O_i in a-In-Zn-O (In:Zn = 2:1), at a site where it rests at charge 0 as a peroxide ion, with O bonded to In at 2.21 Å, In at 2.37 Å, and O bonded to In at 2.18 Å, In at 2.18 Å / r²SCAN (remark: a learned potential made the glass; not checked against measurements, and a related check on crystals missed; one site in one model; includes a lasting rearrangement of the glass) / (0/2-) transition level above the valence band 0.49 eV
InP, tin dopant on an indium site neighboring a hydrogen interstitial, in its lowest form at each charge / DD-r2SCAN (remark: the pair may not be bound) / (2+/0) transition level above the valence band 0.74 eV / rate of change with pressure of ET − EV for the (+2/0) level -24 meV/GPa / d[EC − ε(+2/0)]/dP 111 meV/GPa
C (Fd-3m), Si on C's site next to a vacancy of C, net spin 1 μB at charge +1 and 2 μB at charge 0 / DD-r2SCAN / (+/0) donor level above the valence band 0.14 eV / (+/0) donor level below the conduction band 5.44 eV
ordered Hf0.5Zr0.5O2 (Pc), carbon dopant on an oxygen site, on the O site with 2 Hf + 2 Zr neighbours at a mean 2.19 Å, net spin 1 μB at charge +5 and 0 μB at charge +4 / DD-r2SCAN (remark: it has rearranged away from the named sites; one charge is never the lowest (negative U); an unsure charge correction; a lower structure may be missing) / (5+/4+) transition level above the valence band 2.16 eV / (5+/4+) transition level below the conduction band 4.17 eV